Calculated properties

We ran r²SCAN+rVV10 on In2 S3 Si1 (space group P-1, triclinic) and found that its magnetic moment is 0.00 μ_B/atom.

We ran hybrid DFT (HSE06) on BaAu2SiSe4 (space group C2221) and found that its theoretical minimum vertical gap between the valence and conduction bands is 1.91 eV and its theoretical fundamental gap including spin–orbit effects is 1.54 eV.

When Hf1 Sc1 (space group P-6m2, hexagonal) is calculated with DFT (r2SCAN), the elongation of the Wulff polyhedron is 1.04, the flatness of the crystal's equilibrium form is 1, the ⟨γ⟩_Wulff is 1.62 J m⁻², the energy of formation of a 5 nm nanocrystal is 0.326 eV atom⁻¹ and the particle sphericity from the Wulff construction is 0.96.

When Cu3TaTe3S (space group R3m) is calculated with r²SCAN+rVV10, the D_calc is 6.70 g/cm³, the energy above the lowest-energy combination of other phases is 18 meV per atom and the cohesive energy is 4.31 eV atom⁻¹.

When He_i in Al1 C1 Ta3 (space group Cmcm, orthorhombic) is calculated with DFT (r2SCAN), the binding energy of a single interstitial He atom is -4.26 eV, the volume occupied by a single inserted He atom is 4.6 Å^3 and the net spin moment change of the simulation cell after inserting one helium atom is 0.00 Bohr magnetons.

We ran G0W0@r²SCAN (with r²SCAN's spin-orbit coupling added) on β-PbO (space group Pbcm) and found that its minimum vertical band gap from one-shot GW with spin-orbit coupling is 3.42 eV and its theoretical Eg,dir − Eg (G0W0+SOC) is 0.33 eV.

We ran DFT (r2SCAN) on Ge3 Zr2 (space group Immm, orthorhombic) and found that its bulk elastic modulus is 118 GPa.

We ran DFT (r2SCAN) on As2 Cu3 K3(0001) (space group R-3m, rhombohedral) and found that its valence band maximum below the vacuum level is 2.25 eV.